First-principles data

| Formula | Symmetry | Method | Remark | Result |
|---|---|---|---|---|
| hexagonal TaNb5Te6 | No. 189 | MACE-MPA-0 (machine-learned potential) | doubtful: it relaxed to a cell whose proportions differ from the given one's by over 8% | θD from elastic constants 302.7 K |
| orthorhombic Ga3AlAsBi3 | No. 25 | PET-OMat-S (machine-learned potential) | - | enthalpy of formation 0.0 eV/atom |